Computed values

LDA run on Si-substituted HfO2 (monoclinic, P21/c) with a Si cation fraction of 6.25%, +2% biaxial strain relative to the polar phase's (001) plane, lowest-energy orientation for this phase, one Hf30Si2O64 SQS cell (remark: not checked against measurements) finished: mean static dielectric constant at fixed strain = 17.6, static permittivity normal to the film at fixed strain, with its long axis in the film's plane and its twofold axis in the film's plane = 19.4, average high-frequency dielectric constant ε∞ = 4.88, minimum principal static dielectric constant (clamped, constant strain) = 15.4, middle principal static relative permittivity at fixed strain = 17.7, ε_max^S (static, largest principal value) = 19.6
B2GP-PLYP-D3(BJ)//ωB97X-D3(BJ) run on loss of Br⁻ from IrBr3 on gas-phase electron attachment to leave neutral IrBr2 (remark: not checked against measurements) finished: thermochemical reaction threshold ΔE(0 K) = -1.06 eV
HISS run on N on O's site in amorphous In-Ga-Zn oxide (In:Ga:Zn = 2:1:3), at an O site originally bonded to Zn at 1.88 Å, Zn at 1.92 Å, In at 2.04 Å (remark: a learned potential made the glass; not checked against measurements, and a related check on crystals missed; one site in one model; includes a lasting rearrangement of the glass) finished: trap depth Ec − Et (+/-) = 0.37 eV, trap level Et − Ev (+/-) = 2.83 eV
HSE06 (relaxed in HSE06) run on V_O defect in amorphous Ga2O3, N = 180 atoms, sample 2, EF − E_CBM = 0, with respect to ½O2 (remark: a learned potential made the glass; not checked against measurements) finished: E_f + Em (lowest formation energy, long-range migration barrier), q = +2 = 5.23 eV
r2SCAN with spin–orbit coupling + Boltzmann transport with a constant mean free path run on cubic La3Se4 (I-43d), cell and coordinates from the r²SCAN meta-GGA (remark: not checked against measurements; without dispersion, so weakly bound layers or chains may lie too far apart) finished: three-axis average of the transverse orbital MR at a field-mean free path product of 100 T nm = 0.75 %, three-axis average of the transverse orbital MR at a field-mean free path product of 1000 T nm = 21 %, relative resistivity change from orbital motion in a longitudinal magnetic field, averaged over three axes at Bℓ = 100 T nm = 0.51 %, relative resistivity change from orbital motion in a longitudinal magnetic field, averaged over three axes at Bℓ = 1000 T nm = 11 %
harmonic transition-state theory on optB88-vdW//rev-vdW-DF2 run on CH3N(ads) → CH3(ads) + N(ads) on the W(110) surface (remark: the same calculation in rev-vdW-DF2 missed its lab check on barriers) finished: log10(kf/s⁻¹) at 200 °C = -2.7, log10(kf/s⁻¹) at 300 °C = 0.1, log10(kf/s⁻¹) at 400 °C = 2.1, log10 of the backward rate constant in site⁻¹ s⁻¹ at 300 °C and unit coverages = -4.4
LDA run on polar o-Hf0.5Zr0.5O2 with 12.5% of the cations replaced by Gd and 3.12% of the O sites left vacant as compensation, cell and ions relaxed to zero stress, single Hf14Zr14Gd4O62 SQS cell, single-domain state, 1 along the long axis, 3 along P measured from the fluorite phase (remark: not checked against measurements) finished: elastic constant C11 = 351 GPa, elastic constant C22 = 386 GPa, elastic constant C33 = 387 GPa, elastic constant C23 = 141 GPa, elastic constant C13 = 134 GPa, elastic constant C12 = 159 GPa
r2SCAN on r2SCAN+rVV10 geometries run on NH2/NH-terminated a-Si3N4 (4.3 NH2 nm⁻², 4.3 NH nm⁻²), intact adsorbed AlMe3, coverage 0.86 × 10¹⁴ cm⁻² (remark: one small patch, and a learned potential made the glass; the surface is metastable, as it has a lower form) finished: vacuum level (VL) shift due to the adsorbate, referenced to the adsorbate-free surface = 0.95 eV
harmonic transition-state theory on RPBE//rev-vdW-DF2 run on the reaction C2H4* + O* → CH2CH* + OH* on Mo(321) finished: log10 of the forward reaction rate per site in s⁻¹ at unit coverages and 200 °C = 0.3, log10 of the forward reaction rate per site in s⁻¹ at unit coverages and 300 °C = 2.6, log10 of the forward reaction rate per site in s⁻¹ at unit coverages and 400 °C = 4.1, log10 of the backward rate constant in site⁻¹ s⁻¹ at 300 °C and unit coverages = 3.4
HSE06 run on wurtzite aluminum nitride (P6_3mc), tin dopant on an aluminum site (Sn_Al), net spin moment: 0 μB for charge +1, 1 μB for charge 0 (remark: one charge is never the lowest (negative U); such values missed their lab check) finished: 0 K emission peak width (FWHM) for capture of a VBM hole by the 0 charge state = 0.58 eV
RPBE//rev-vdW-DF2 run on reaction Ru(C6H6)(chd)* → Ru(cyclo[CCHCHCHCHCH])(chd)* + H* on Ru(0001) precovered with 1.3 chd per nm², 1.59 nm² cell, chd: 1,3-cyclohexadiene (remark: the search may have missed a lower arrangement of the layer; the reactant is unbound in this method, so this means little) finished: barrier height from the adsorbed reactant to the transition state = 0.35 eV
r2SCAN+rVV10//rev-vdW-DF2 run on iridium (211) substrate carrying an adsorbed layer of atomic oxygen, slab area 1.09 × 10⁻¹⁴ cm² per cell (remark: the surface itself rearranges) finished: average formation energy per adsorbed species at 18.3 per square nanometre, relative to O2 in the gas phase = -1.33 eV